{"compound": "Ru thermal ALD on Ru(0001) with Ru(CH2CHCHCH2)(CO)3 as the precursor and HCOOH as the co-reactant", "system": "doses: 10 Pa for 2 s then 100 Pa for 10 s, with 5 s purges", "method": "a mean-field microkinetic model on r²SCAN+rVV10//rev-vdW-DF2 (worse than guessing on published processes)", "remark": "this model missed its lab check; the precursor already loosens a ligand as it lands; the model has no sink for the precursor's carbon, so any that stays limits growth; no growth of Ru, with solid C favoured; that may be false, as this functional puts deposition too far uphill", "net per-cycle Ru growth at 200 °C [atoms/nm²]": 0.00, "net per-cycle Ru growth at 300 °C [atoms/nm²]": 0.0089}
{"compound": "In_5 cluster adsorbed on the α-cristobalite SiO2(101) surface at a coverage of 4.9 single silanols/nm²", "system": "most stable configuration found, no reaction with the surface", "method": "rev-vdW-DF2", "remark": "the same calculation in r2SCAN+rVV10 missed its lab check; a larger cell may hold a lower, longer shape", "detachment energy of one atom to an isolated adatom [eV]": 1.28}
{"compound": "amorphous gallium zinc oxide with an atomic Ga:Zn ratio of 5:1", "system": "Ga atom (neighbours O at 1.81, 1.84, 1.85 and 1.86 Å; nearest metal Ga at 2.82 Å; 2.36 Å from the defect) at an O vacancy holding two H (charge +1; as two H on metals; the missing O was bonded to 2 Ga and 2 Zn; nearest metals Ga at 2.0 Å, Zn at 2.0 Å, Zn at 2.3 Å, Ga at 2.4 Å and Ga at 3.3 Å)", "method": "HSE06 on r²SCAN geometries", "remark": "a learned potential made the glass; this form is never the stable one in HSE06", "s-orbital spin population in the atom's PAW sphere [electrons]": -0.001, "p-projected spin density integrated over the atomic PAW sphere [electrons]": -0.001, "d component of the site-projected spin magnetisation (PAW sphere) [electrons]": 0.002}
{"compound": "amorphous In-Ga-Zn oxide (In:Ga:Zn = 1:1:4)", "system": "Zn atom (bonded to 4 O; 2.93 Å from the defect) at an O vacancy holding one H (charge +1; as H on metal; the missing O was bonded to 4 Zn; nearest metals Zn at 1.9 Å, Zn at 2.1 Å, Zn at 2.4 Å, Zn at 2.8 Å and Zn at 2.9 Å)", "method": "r²SCAN", "remark": "such values missed their lab check; a learned potential made the glass", "C_Q(⁶⁷Zn) [MHz]": 26.8, "quadrupole asymmetry parameter η": 0.49}
{"compound": "reaction 2 MoOCl3(g) + 2/3 B2H6(g) → Mo(s) + MoO2Cl2(g) + 4/3 BCl3(g) + 2 H2(g)", "method": "rev-vdW-DF2", "remark": "this method missed its lab check, putting depositions too far uphill", "ΔEel for the reaction [eV]": -1.52, "reaction free energy at 200 °C with each gas at 1 bar [eV]": -2.30, "reaction free energy at 300 °C with each gas at 1 bar [eV]": -2.41, "reaction free energy at 400 °C with each gas at 1 bar [eV]": -2.53}
{"compound": "gaseous B(CF3)2⁻", "system": "triplet, anion of: bis(trifluoromethyl)boron", "method": "PBE0-D3(BJ)//ωB97X-D3(BJ)", "remark": "a ground state's spin is unsure", "singlet–triplet electronic energy gap (ES − ET) [eV]": 0.16}
{"compound": "a shorted capacitor of polar (Pca21) Hf0.5Zr0.5O2 (111) between Rh(111) electrodes", "system": "6 cation planes thick, ordered alloy, fcc Rh strained to fit the film, abrupt single-domain model, polarization counted from cubic fluorite, polarized from bottom to top, with one O vacancy just above cation plane 1 from the bottom (by its place in the cubic fluorite), on a site that is fourfold in the bulk, one per 45 Å², neutral cell, planes counted from the interface that the polarization points away from", "method": "r²SCAN+rVV10", "remark": "not checked against measurements", "mean Bader charge per cation in cation plane 1 [e]": 2.52, "mean Bader charge per cation in cation plane 2 [e]": 2.66, "mean Bader charge per cation in cation plane 3 [e]": 2.67, "mean Bader charge per cation in cation plane 4 [e]": 2.67, "mean Bader charge per cation in cation plane 5 [e]": 2.67, "mean Bader charge per cation in cation plane 6 [e]": 2.53}
{"compound": "gaseous As4⁺", "system": "doublet, cation of: tetraarsenic", "method": "ωB97X-D3(BJ)", "harmonic normal-mode frequency no. 1 of 6 counted from the lowest [cm-1]": 157, "harmonic normal-mode frequency no. 2 of 6 counted from the lowest [cm-1]": 191, "harmonic normal-mode frequency no. 3 of 6 counted from the lowest [cm-1]": 212, "harmonic normal-mode frequency no. 4 of 6 counted from the lowest [cm-1]": 312, "harmonic normal-mode frequency no. 5 of 6 counted from the lowest [cm-1]": 313, "harmonic normal-mode frequency no. 6 of 6 counted from the lowest [cm-1]": 390}